Computed values

Calculations on a sheet of TiSnPt2Se8 [Cm] (2 layers) with r2SCAN+D3(BJ) yield a cleaving energy of 0.36 J m⁻².
With GGA-PBEsol, we obtain for a neutral Au-on-Sn antisite in SrAu4Sn [F-43m] (24-atom cell, from the pure elements) (remark: doubtful) an energy of formation of 0.24 eV.
Calculations on lanthanum aluminum oxide (La3AlO) [Pm-3m] with r²SCAN yield a density of states N(E) averaged over approximately EF ± 0.4 eV of 0.653 states/eV per atom, a polycrystalline shear modulus in the Voigt-Reuss-Hill approximation of 41.89 GPa, a modulus of elasticity (Hill average) of 105.0 GPa, a C11 of 133.8 GPa, a C12 of 39.42 GPa and a C44 of 38.70 GPa.
With PET-OMat-S (machine-learned potential), we obtain for As substituting for Ge in Cu2Sb-type MnAlGe [P4/nmm] (1 in 8) a substitution energy E_sub of -0.01 eV.
With GGA-PBEsol, we obtain for Ti6NbBi intermetallic [Amm2] a density of states N(E) averaged over approximately EF ± 0.4 eV of 1.223 states/eV per atom.
With DSH, we obtain for the point defect Mg_In (site 1 of 2) in GeIn2O6Zn [R3] (1 of 8 replaced) (remark: doubtful: the run may have ended in a false, metastable or unconverged electronic or spin state) a computed widest band gap in the vicinity of the Fermi level of 3.533 eV, a computed energy gap between occupied and unoccupied states of 0.000 eV and a largest local spin magnetic moment μ_spin of 0.173 μB.
With r²SCAN, we obtain for a neutral La-on-Co antisite in La2Ru3Co [R-3m] (24-atom cell, from the pure elements) (remark: doubtful: it includes the strain energy of another functional's geometry) an energy of formation of 2.06 eV.
Calculations on Co4Pt3Pd [P4/mmm] with GGA-PBEsol yield a density of states N(E) averaged over approximately EF ± 0.4 eV of 1.184 states/eV per atom, a spin polarisation in the vicinity of the Fermi level of -59.37 % and a largest local spin magnetic moment μ_spin of 1.886 μB.
Calculations on Ti3AgAl4 [P2/m] with r²SCAN yield a density of states N(E) averaged over approximately EF ± 0.4 eV of 0.670 states/eV per atom.
Calculations on the point defect Zn_Hg in silver mercury aluminum selenide (AgHg2AlSe4) [I-42m] (1 of 8 replaced) with r²SCAN yield a substitution energy E_sub of -1.13 eV.
Calculations on Ta7Mo intermetallic [Cmmm] with GGA-PBEsol yield an average volume per atom of 17.4 Å³ per atom.
With r²SCAN, we obtain for the point defect Ni_Hf (4-fold site) in hafnium silicide (Hf3Si2) [P4/mbm] (1 of 18 replaced) a substitution energy E_sub of 1.61 eV.
Calculations on the neutral point defect V_Cr in sodium calcium chromium hydride (NaCaCrH6) [F-43m] (36-atom cell, chemical potentials of the pure elements) with GGA-PBEsol yield an energy of formation of 1.66 eV.
With optB88-vdW, we obtain for the point defect Cd_Ca in inverse perovskite Ca3NTl (1 of 24 replaced) (remark: doubtful: it includes the strain energy of another functional's geometry) a substitution energy E_sub of 1.36 eV.
With HSE, we obtain for the (010) surface of CdZn4Te5 [Cm] (8.7 Å film) a surface energy γ of 0.25 J m⁻².
Calculations on the (010) facet of CaMg5Cu2 intermetallic [Immm] (thickness t = 8.2 Å) with r²SCAN (remark: doubtful) yield a density of states N(E) averaged over approximately EF ± 0.2 eV of 0.537 states/eV per atom.